Compound; Symmetry; System; Functional; Result
TaW₂N₃; P6̄2m; (101̄0) slab, 4.3 Å film; GGA-PBEsol; "mean NN distance 2.084 Å; height difference between the highest and lowest nuclei in the film 2.705 Å; shortest interatomic distance d_min 2.045 Å"
WMoS2Se2; Pm; sheet, 1 layer; r2SCAN+D3(BJ); "mean NN distance 2.445 Å; z_max − z_min of the atomic positions 3.223 Å; lattice parameter along the a axis 3.237 Å; unit-cell parameter b 5.608 Å"
B2 CoFe; Pm3̄m; (110) slab, 8.0 Å film; GGA-PBEsol; "mean NN distance 2.381 Å; height difference between the highest and lowest nuclei in the film 5.983 Å; shortest interatomic distance d_min 2.332 Å"
Sc₂Pt₃Si₂; -; film, in (010) orientation,, about 9 Å thick, with Zr for the outermost Sc; GGA-PBEsol; "mean NN distance 2.542 Å; z_max − z_min of the atomic positions 7.300 Å; substituent–host nearest-neighbor distance in the film 2.760 Å"
ScS; -; film, in (001) orientation,, about 8 Å thick, with Y for the outermost Sc; GGA-PBEsol; "mean NN distance 2.565 Å; z_max − z_min of the atomic positions 5.945 Å; substituent–host nearest-neighbor distance in the film 2.535 Å"
KLi2PS4; I-42m; (100) surface, 13.0 Å film; GGA-PBE; "mean NN distance 2.304 Å; height difference between the highest and lowest nuclei in the film 12.26 Å; shortest interatomic distance d_min 2.033 Å"
NiAl₂; -; film, in (001) orientation,, about 12 Å thick ({001} on the underlying tetragonal axes), with Ge for the outermost Al; GGA-PBE; "mean NN distance 2.562 Å; z_max − z_min of the atomic positions 11.00 Å; substituent–host nearest-neighbor distance in the film 2.667 Å"
Sb; -; film, in (0001) orientation,, about 15 Å thick, with Sn for the outermost Sb; GGA-PBEsol; "mean NN distance 2.928 Å; z_max − z_min of the atomic positions 12.76 Å; substituent–host nearest-neighbor distance in the film 2.904 Å"